First-principles data

formula & space group & theory & remark & result \\
\hline
F₆KMn₂ & Fm3̄m & r²SCAN & - & maximum local magnetic moment 3.82 Bohr magnetons; magnetization 0.82 T; magnitude of the spin polarization at the Fermi level 100 %; E(lowest non-FM order) − E(FM) 23 meV per magnetic atom \\
TiTeI & P21/m & r²SCAN+rVV10 & the magnetic order is undecided & maximum local magnetic moment 0.91 Bohr magnetons; magnetization 0.13 T; magnitude of the spin polarization at the Fermi level 100 %; E(lowest non-FM order) − E(FM) 4 meV per magnetic atom \\
LaNaO₆Tc₂ & R3̄ & r²SCAN+rVV10 & - & maximum local magnetic moment 1.52 Bohr magnetons; magnetization 0.00 T \\
CoGaH₂Lu & P6̄m2 & r²SCAN+rVV10 & - & maximum local magnetic moment 0.21 Bohr magnetons; magnetization 0.05 T; magnitude of the spin polarization at the Fermi level 1 %; E(lowest non-FM order) − E(FM) 10 meV per magnetic atom \\
LiMnSnO4 & Imma & PBE & - & maximum local magnetic moment 3.18 Bohr magnetons; magnetization 0.00 T; E(lowest non-FM order) − E(FM) -68 meV per magnetic atom \\
Sc₂Te & P4/nmm & PBE & - & maximum local magnetic moment 0.41 Bohr magnetons; magnetization 0.00 T; magnitude of the spin polarization at the Fermi level 0.0 %; E(lowest non-FM order) − E(FM) -1 meV per magnetic atom \\
Co₂Cr₇In₂S₁₆ & R3m & HSE06 & - & maximum local magnetic moment 2.87 Bohr magnetons; magnetization 0.54 T \\
O₃PbRe & R3̄c & r²SCAN & - & maximum local magnetic moment 1.23 Bohr magnetons; magnetization 0.00 T; E(lowest non-FM order) − E(FM) -408 meV per magnetic atom \\
As₄BaFe₄K & Cmmm & r²SCAN & - & maximum local magnetic moment 2.92 Bohr magnetons; magnetization 0.00 T; magnitude of the spin polarization at the Fermi level 0.0 %; E(lowest non-FM order) − E(FM) -254 meV per magnetic atom \\
GdO₆OsSr₂ & C2/m & r²SCAN & - & maximum local magnetic moment 6.82 Bohr magnetons; magnetization 0.00 T; E(lowest non-FM order) − E(FM) -41 meV per magnetic atom \\
CrISe & F4̄3m & r²SCAN & - & maximum local magnetic moment 3.01 Bohr magnetons; magnetization 0.42 T; E(lowest non-FM order) − E(FM) 4 meV per magnetic atom \\
AgCoF₃ & R3̄c & r²SCAN+U & - & maximum local magnetic moment 2.63 Bohr magnetons; magnetization 0.00 T; E(lowest non-FM order) − E(FM) -34 meV per magnetic atom \\
FeMg₂O₆W & R32 & r²SCAN+U & the magnetic order is undecided & maximum local magnetic moment 3.69 Bohr magnetons; magnetization 0.43 T; E(lowest non-FM order) − E(FM) 0.0 meV per magnetic atom \\
CoH₅MnRb & Imma & r²SCAN & - & maximum local magnetic moment 3.50 Bohr magnetons; magnetization 0.00 T; E(lowest non-FM order) − E(FM) -17 meV per magnetic atom \\
Cs₅GdS₄ & R3 & PBE & - & maximum local magnetic moment 6.90 Bohr magnetons; magnetization 0.15 T; E(lowest non-FM order) − E(FM) 0.0 meV per magnetic atom \\
BMnO₃ & C2/c & HSE06 & - & maximum local magnetic moment 3.32 Bohr magnetons; magnetization 0.00 T; E(lowest non-FM order) − E(FM) -12 meV per magnetic atom \\